DFT results

crystal	space group	method	remark	result
KHCl2	C2/c, #15	r2SCAN+D3(BJ)-ATM	-	harmonic average of the effective mass of holes over crystal directions 1.992 m_e
CaHfSb	P4/nmm	PET-OMAD-S (machine-learned potential)	-	K_0 61 GPa
SrCuSi	P6_3/mmc, #194	HSE06 hybrid DFT	-	lowest q = 0 optical phonon frequency ν_opt (minus sign if imaginary) 82.59 cm⁻¹
LiClF2	P63/mmc	DFT (PBEsol)	without LO-TO splitting	highest phonon wavenumber at q = 0 (without LO–TO splitting) 612 cm⁻¹